Calculated properties

Formula & Symmetry & System & Method & Result \\
\hline
(001)-oriented Ba2Ag2NiO2Se2 surface & I4/mmm & terminated by half a plane of Se over Ba and, on the other side, terminated by half a plane of Se over 2 Ag & r2SCAN meta-GGA & mean surface energy γ 0.69 J m⁻²; offset of the empty surface band minimum below the bulk CBM 0.25 eV; mean direction-averaged surface stress (tensile positive) 0.4 N/m \\
SrAu4Al8Si & P4mm & (103) surface, ending in half a plane of Al over Al, Al and Si and, on the other side, ending in half a plane of Al over Al and Au & r2SCAN meta-GGA & mean surface energy γ 1.14 J m⁻²; mean direction-averaged surface stress (tensile positive) 0.1 N/m \\
(101)-oriented Al4CON2 surface & I-42m & terminated by half a plane of O over Al & r2SCAN meta-GGA & mean surface energy γ 2.70 J m⁻²; offset of the empty surface band minimum below the bulk CBM 0.81 eV; mean direction-averaged surface stress (tensile positive) -2.2 N/m \\
La-Ag-Zn compound La3AgZn2 & P4/mmm & (100) surface, terminated by 3 La over AgZn2 and, on the other side, terminated by AgZn2 over 3 La & r2SCAN meta-GGA & mean surface energy γ 1.09 J m⁻²; mean direction-averaged surface stress (tensile positive) 0.5 N/m \\
calcium iridium oxide (Ca5Ir3O12) & P-62m & (21-30) surface, terminated by O (out of CaO2) over O, Ir (out of CaIr) and Ca and, on the other side, terminated by CaO over Ca (out of CaIr), O, CaO (out of CaO2) and CaIr & r2SCAN meta-GGA & mean surface energy γ 1.58 J m⁻²; mean direction-averaged surface stress (tensile positive) 0.5 N/m \\
Zr-Pt compound Zr9Pt11 & I4/m & (101) surface, terminated by Pt over Pt and Zr and, on the other side, terminated by Pt over Zr and Pt & r2SCAN meta-GGA & mean surface energy γ 1.68 J m⁻²; mean direction-averaged surface stress (tensile positive) 1.5 N/m \\
titanium nickel phosphide (Ti3Ni4P4) & Pm & (100) surface, terminated by half a plane of Ti over Ni and 2 P and, on the other side, terminated by half a plane of Ti over Ni & r2SCAN meta-GGA & mean surface energy γ 1.71 J m⁻²; mean direction-averaged surface stress (tensile positive) -0.5 N/m \\
Sm-Ga compound Sm9Ga4 & I4/m & (100) surface, terminated by Sm over SmGa and, on the other side, terminated by Sm over Sm and SmGa & r2SCAN meta-GGA & mean surface energy γ 1.08 J m⁻²; mean direction-averaged surface stress (tensile positive) 1.0 N/m \\
(051)-oriented Cu2SiO3 surface & Imm2 & terminated by CuO over half a plane of O and Si and, on the other side, terminated by half a plane of O over Cu & r2SCAN meta-GGA & mean surface energy γ 1.09 J m⁻²; mean direction-averaged surface stress (tensile positive) 0.6 N/m \\
(101)-oriented chalcopyrite cadmium germanium arsenide surface & - & terminated by half a plane of As over Cd & r2SCAN+rVV10 & mean surface energy γ 0.76 J m⁻²; mean direction-averaged surface stress (tensile positive) 1.9 N/m \\
Tb-Mg-Sn compound TbMgSn & I4/mmm & (101) surface, terminated by Mg over Tb and, on the other side, terminated by Tb over Sn & r2SCAN meta-GGA & mean surface energy γ 1.34 J m⁻²; mean direction-averaged surface stress (tensile positive) 0.4 N/m \\
silver copper fluoride (AgCu3F9) & P2_1/m & (010) surface, terminated by AgF3 over 3 F and, on the other side, terminated by 3 F over 3 Cu & r2SCAN meta-GGA & mean surface energy γ 0.49 J m⁻²; mean direction-averaged surface stress (tensile positive) 0.5 N/m \\
MgMo2Si2 & P4/mbm & (110) surface, ending in 2 Mg over Mo and, on the other side, ending in Mo over Si & r2SCAN meta-GGA & mean surface energy γ 2.24 J m⁻²; mean direction-averaged surface stress (tensile positive) 2.1 N/m \\
(100)-oriented Ca4GeSe5 surface & I4 & terminated by GeSe over CaSe and, on the other side, terminated by CaSe over CaSe and CaSe & r2SCAN+rVV10 & mean surface energy γ 0.62 J m⁻²; mean direction-averaged surface stress (tensile positive) 0.5 N/m \\
ErZnTl & P63/mmc & (11-21) surface, ending in half a plane of ZnTl over Er & r2SCAN meta-GGA & mean surface energy γ 1.15 J m⁻²; mean direction-averaged surface stress (tensile positive) 1.4 N/m \\
SrCa3Al8 & R3m & (01-12) surface, ending in half a plane of Al over 2 Ca and, on the other side, ending in half a plane of Al over SrCa & r2SCAN meta-GGA & mean surface energy γ 0.94 J m⁻²; mean direction-averaged surface stress (tensile positive) 1.2 N/m \\